DFT results

compound & symmetry & system & observed & theory & ΔEf [eV per atom] \\
\hline
TlBaSn2N2 & P-3m1 & - & - & r2SCAN+rVV10 & -0.16 \\
K1 Mo5 S9 Se1 & P-1 & - & - & r²SCAN & -0.93 \\
In & P-3m1 & no spin & - & r2SCAN+rVV10 & 0.03 \\
Ge1 S2 & Ibam & - & Ge1 S2 (phase not stated): formation enthalpy = -125.4 kJ/mol, or -0.4332 eV/atom (298 K) & HSE06+D3 & -0.36 \\
Ge2Ir4O3 & R-3m & - & - & r²SCAN & -0.52 \\
Cd1 Cl1 H1 S1 & P6_3mc & - & - & r2SCAN+rVV10 & -0.77 \\
Mg4 N12 Ti7 & C2 & - & - & r²SCAN & -1.57 \\
Mo6 N3 Os7 Pt2 & Cm & - & - & r²SCAN & -0.22 \\
I1 Ni2 Si2 Sm2 & I4/mmm & - & - & r²SCAN & -0.88 \\
Ag1 Cs1 K1 Nb1 S4 & C2/c & - & - & r2SCAN+rVV10 & -1.20 \\
La9 O20 & C2/m & - & - & r²SCAN & -2.90 \\
B2 In1 K1 N2 & P6_3/mmc & - & - & r²SCAN & -0.98 \\